HSE06 predicts that PtMg2 (I4/mcm) (remark: doubtful) has a DOS within ~0.2 eV of EF of 0.145 states/eV per atom.
HSE06 predicts that LiRbTeF6 (P312) has a V/N of 18.1 Å^3/atom.
r2SCAN gives WMo3N4 (P-6m2) (uniaxial strain ε = -1.6% along [11-20]) a DOS within ~0.2 eV of EF of 0.493 states/eV per atom, an elastic strain energy of 4.459 meV/atom and a uniaxial tensile stress (negative in compression) of -9.126 GPa.
EV93 gives K3Cs3BrCl2I3 (Cm) (remark: doubtful) a reciprocal of the direction-averaged inverse hole effective mass of 1.918 m0.
r2SCAN gives Nb2TaMo (Cmm2) a mass per unit volume of 11.06 g cm⁻³, a mean NN distance of 2.750 angstrom, an a-axis length of 3.256 angstrom, a lattice parameter b of 4.715 angstrom, a c lattice constant of 9.054 angstrom and a mean bond length between the Ta site and its 14 nearest neighbours of 3.012 angstrom.
PET-OMAD-S (machine-learned potential) predicts that Mo2W (Fmmm) has a V/N of 15.5 Å^3/atom.
PET-OMAD-S (machine-learned potential) gives TiZn2Al (P4/mmm) an elastic constant C44 of 78.13 GPa, an isotropic Poisson ratio (VRH) of 0.229, a vL (polycrystal) of 5.596 km/s, a transverse acoustic velocity vT in polycrystalline form of 3.317 km/s and a Debye temperature from elastic constants of 447.4 K.
r2SCAN predicts that InY2MgO (P4/mmm) has a DOS within ~0.4 eV of EF of 0.481 states/eV per atom and a frequency of the highest optical mode at Γ in the computed cell of 369.1 1/cm.